rev-vdW-DF2 predicts that cyclo[C(CH$_{2}$CH$_{3}$)CH$_{2}$CH$_{2}$CH$_{2}$CH]* on Al-terminated Ni$_{2}$Al$_{3}$(10$\bar{1}$1) has a minimum bond length from adsorbed-species carbon to surface aluminum of 2.03 angstrom and a maximum C-C bond length within the adsorbate of 1.58 angstrom.
rev-vdW-DF2 predicts that CH$_{3}$CH(CH$_{3}$)NC(CH$_{2}$)NC(CH$_{2}$)CH$_{3}$ adsorbed on Al/Cu-terminated η2-CuAl(001) (axes b < c < a) has a minimum bond length from adsorbed-species carbon to surface aluminum of 2.10 angstrom, a minimum bond length from adsorbed-species nitrogen to surface aluminum of 1.93 angstrom, a maximum C-C bond length within the adsorbate of 1.53 angstrom and a maximum C-N bond length within the adsorbate of 1.49 angstrom.